DFT results

Task: estimate the rev-vdW-DF2 result for solid Ga2(NEt2)2(tBu)Cl3 (P21/c molecular crystal with 4 formula units in the primitive unit cell).
Answer: shortest intermolecular Ga-C contact 4.30 Å